Calculated properties

| Compound | Space group | Case | Functional | Calculated minimum direct energy gap [eV] |
|---|---|---|---|---|
| Ga₆PAs₂Sb₃ | P1, No. 1 | - | B3LYP | 0.606 |
| NaFeAlH₆ | P312, No. 149 | -1.5% biaxial strain in the (0001) plane | B3LYP | 3.589 |
| PbMg₂ZnTe₄ | Pmm2, No. 25 | - | DD-PBE0 | 2.406 |
| Ba₂CaRuSe₆ | I4/m, No. 87 | -2.4% biaxial strain in the (001) plane | r2SCAN meta-GGA | 0.396 |